First-principles data

LiAg2Ge in Fm-3m / r2SCAN / magnetic moment 0.0 μB per atom
MgTi4N5 in I4/m / r2SCAN / magnetic moment 0.0 μB per atom
Ca4O5Y in I4/m, no. 87 / r2SCAN / magnetic moment 0.0 μB per atom
GaPtS in P21/c, no. 14 / HSE06 / magnetic moment 0.0 μB per atom
Co2FeSi6 in I4/mmm, no. 139 / r2SCAN / magnetic moment 0.0 μB per atom
ordered AgTa0.5Nb0.5O3 in R3, no. 146 / r2SCAN / magnetic moment 0.0 μB per atom
tetragonal germanium dioxide / HSE06 / magnetic moment 0.0 μB per atom
BaTb2S4 in Pnma / r2SCAN+rVV10 (remark: 4f moments left out) / magnetic moment 0.0 μB per atom
ordered GaSe0.5S0.5 in R3m, no. 160 / r2SCAN / magnetic moment 0.0 μB per atom
rhombohedral mercury titanate in R3c, no. 161 / r2SCAN+rVV10 / magnetic moment 0.0 μB per atom
AgBi4Cu3O4S4 in P-42m, no. 111 / r2SCAN+rVV10 / magnetic moment 0.0 μB per atom
AgAlP2Se6 in P-31c / HSE06 / magnetic moment 0.0 μB per atom
CrO2 in Pbca / r2SCAN+U / magnetic moment 0.7 μB per atom; vs expt.: CrO2 (rutile, P42/mnm): saturation moment per atom = 0.67 μB (0 K)
Au2O8Pd5 in P41212, no. 92 / PBEsol / magnetic moment 0.0 μB per atom
F3Nb2O3 in C2/c, no. 15 / r2SCAN (remark: the magnetic order is undecided) / magnetic moment 0.1 μB per atom
silver tellurite (Ag2TeO3) in P21/c, no. 14 / r2SCAN / magnetic moment 0.0 μB per atom